DFT results

When a neutral zinc-on-rhodium antisite defect in HfRh₄NiZn₂ in P4/mmm (32 atoms/cell) is calculated with r²SCAN, the mean outward shift of the defect site's first shell of neighbours is 0.003 Å and the largest shift of a host atom is 0.042 Å. We ran r²SCAN on a neutral arsenic-site vacancy (site 3 of 3) in Ga₇AlN₅As₃ in Cm (32 atoms/cell) and found that its mean outward shift of the defect site's first shell of neighbours is -0.441 Å and its largest shift of a host atom is 1.479 Å. We ran r²SCAN on a neutral sulfur-site vacancy (5-fold site) in Bi₂S₃ in P-1 (30 atoms/cell) and found that its mean outward shift of the defect site's first shell of neighbours is -0.061 Å and its largest shift of a host atom is 0.398 Å. When a neutral tin-on-magnesium antisite defect (14-fold site) in Mg₄PdAg₂Sn in R-3m (32 atoms/cell) is calculated with r²SCAN, the mean outward shift of the defect site's first shell of neighbours is 0.035 Å and the largest shift of a host atom is 0.294 Å.